Computed values

1. In2O3 with an amorphous structure, O atom (neighbours In at 2.08 Å (which has 5 O), In at 2.12 Å (6 O), In at 2.14 Å (6 O)), defect-free, quenched sample 2, 1 eV broadening, energy scale calibrated to ZnO's measured peak: LAK with a full core hole on r²SCAN geometries (remark: such values missed their lab check; a learned potential made the glass) onset of the O K-edge absorption (where the cross-section reaches 0.25 Mb) 531.07 eV, centroid of the O K-edge absorption (over 528 to 548 eV) 538.01 eV, peak energy of the O K-edge absorption (1st of 2 peaks) 532.5 eV, peak energy of the O K-edge absorption (2nd of 2 peaks) 537.6 eV
2. near-interface Si dangling bond with three C neighbours at nitrided SiO2 on the (0001) and (000-1) faces of 4H-SiC, 0.7 Å into the 4H-SiC from interface 1, the Si face, (0001), of 4H-SiC against nitrided SiO2, total charge 0, reaction: Si• + H2 → Si-H + H: r²SCAN+rVV10 (remark: one path at one site in one model; a doubtful saddle; no saddle lies above both ends; the same calculation in HSE06 missed its lab check) forward barrier 0.59 eV
3. InGaZnO4 with an amorphous structure, O atom (bonded to 3 In and 1 Ga; 2.67 Å from the defect) at an O vacancy (charge +2; the missing O was bonded to 3 In and 1 Ga; nearest metals Ga at 2.1 Å, In at 2.3 Å, In at 2.4 Å, In at 2.5 Å and Zn at 3.1 Å): LAK on r²SCAN geometries (remark: such values missed their lab check; a learned potential made the glass; includes a lasting rearrangement of the glass) quadrupole coupling C_Q of ¹⁷O 2.33 MHz
4. surface step SiCl2OH(ads) → SiCl2(ads) + OH(ads) on CsCl-structured RuSi(110) with mixed Ru/Si termination: rev-vdW-DF2 (remark: this method missed its lab check) activation barrier from the adsorbed reactant 1.02 eV
5. gas-phase dissociation Si(tBu)Cl3 → Si(tBu)Cl2 + Cl: r²SCAN-D4//ωB97X-D3(BJ) (remark: not checked against measurements) bond dissociation energy at 0 K 4.67 eV
6. the gas-phase reaction SiH3N(CH3)2 → SiHN(CH3)2 + H2: transition-state theory on ωB97M(2)//PBE0-D3(BJ) with Lindemann falloff (remark: the same calculation in ωB97M-V missed its lab check on main-group rates) log10 of the rate constant in s⁻¹ (300 °C, in 100 Pa of N2) -10.6
7. amorphous Si3N4 with surface densities of 4.3 NH2 and 4.3 NH per nm², reaction [C4H10N]H* + RuO4 → [C4H10N]ORuO2(OH)* at a full inhibitor layer of butylamine (bound by BuNH2 → C4H11N*; 1.7 per nm²), less one molecule per cell,, 1.16 nm² cell, gas at 10 Pa: transition-state theory on rev-vdW-DF2//r²SCAN+rVV10 (remark: not checked against measurements; a higher saddle may lie on the way; a lower path may exist; an unconfirmed saddle; its edge-sharing tetrahedra may be unusually reactive; one patch of a glass that a learned potential made; the slab has a lower form; with estimated vibrations) log10 of the reverse rate constant in s⁻¹ (250 °C) -4.8, log10 of the reaction probability per collision (250 °C) -5.5
8. bare Ru(0001), reaction Ru(PhEt)(Et-chd) → Ru(PhEt)* + Et-chd* (Ru(PhEt)(Et-chd) = (1-ethyl-1,4-cyclohexadiene)(ethylbenzene)ruthenium) at a full inhibitor layer of bis(dimethylamino)dimethylsilane (bound by SiMe2(NMe2)2 → SiC6H17N2* + ½ H2; 1.9 per nm²), less one molecule per cell,, 1.57 nm² cell, gas at 10 Pa: transition-state theory on r²SCAN+rVV10 (remark: not checked against measurements; with estimated vibrations) Arrhenius activation energy of the reaction from the adsorbed state (250 °C) 0.89 eV, log10 of the prefactor of the reaction from the adsorbed state in s⁻¹ (250 °C) 13.1, log10 of the rate constant of the reaction from the adsorbed state in s⁻¹ (250 °C) 4.5, log10 of the reverse rate constant in s⁻¹ (250 °C) 5.4, log10 of the forward rate per site in s⁻¹, ignoring the reverse reaction (250 °C) 4.0
9. splitting of a free [MgBr2]2 molecule into two separate MgBr2 monomers: B2GP-PLYP-D3(BJ)//ωB97X-D3(BJ) (remark: not checked against measurements) bond dissociation energy at 0 K 1.72 eV
10. amorphous SiO2 with 4.1 OH per nm², C atom (in a molecule with no bond to the surface; bonded to 3 C and Hf; one of 2 alike) of intact adsorbed Hf(MeCp)2Me(OMe), coverage 0.69 per nm²: PBEsol ΔSCF on r²SCAN+rVV10 geometries (remark: not checked against measurements; one small patch, and a learned potential made the glass; the surface is metastable, as it has a lower form) core-level C 1s binding-energy shift (relative to C bonded to 3 C and Hf in gaseous Hf(MeCp)2Me(OMe)) 0.24 eV
11. post-reaction complex for the gas-phase ligand metathesis ZrF4 + AlI3 → ZrF3I + AlFI2, singlet: PW6B95-D3(BJ)//ωB97X-D3(BJ) (remark: not checked against measurements) enthalpy at 298 K relative to the separated reactants -133.8 kJ/mol
12. monoclinic HfO2 (space group P21/c), interstitial N: DFT-HSE06 (remark: the guest may have taken a host atom's site) distance from the N atom to its nearest neighbour, Hf (charge -3) 2.08 Å